{"compound": "KBiF6", "space_group": "R-3", "method": "PBE", "energy of formation [eV/atom]": -2.2}
{"compound": "Mn₂FeO₄Br", "space_group": "P4/nmm", "method": "PBE", "largest atomic moment [μB]": 3.05, "magnetisation [T]": 0.43, "lead of parallel spins over the best other order [meV per magnetic atom]": -104}
{"compound": "Li₂Sm", "space_group": "P6₃/mmc", "method": "r²SCAN", "density [g/cm³]": 3.66, "states at Fermi level [per eV per atom]": 0.597}
{"compound": "Ti₆TlBi", "space_group": "Pm-3", "method": "PBEsol", "energy of formation [eV/atom]": -0.1}
{"compound": "Zn₂Mn₃O₈", "space_group": "R-3m", "method": "PBE", "energy of formation [eV/atom]": -1.5}
{"compound": "KNi₄F₁₂", "space_group": "R3", "method": "r2SCAN+U", "volume [Å³/atom]": 15}
{"compound": "Cs₅NaSe₃", "space_group": "Amm2", "method": "HSE06", "calculated least direct gap [eV]": 2.80}
{"compound": "IrBrCl₂", "space_group": "C2/m", "method": "HSE06", "calculated band gap [eV]": 3.0}
{"compound": "MgPdIn", "space_group": "Pm", "method": "r2SCAN+rVV10", "density [g/cm³]": 6.65, "cohesive energy [eV/atom]": 3.40, "states at Fermi level [per eV per atom]": 0.367}
{"compound": "NaCdSb", "space_group": "Pnma", "method": "r2SCAN+rVV10", "volume [Å³/atom]": 26}
{"compound": "Tl2MgBr4", "space_group": "Cmmm", "method": "r2SCAN+rVV10", "bulk modulus [GPa]": 18}
{"compound": "Lu₂Ni₃Cu₁₄", "space_group": "R-3m", "method": "r²SCAN", "density [g/cm³]": 9.58, "energy above competing phases [meV/atom]": 13, "cohesive energy [eV/atom]": 4.19, "states at Fermi level [per eV per atom]": 0.38}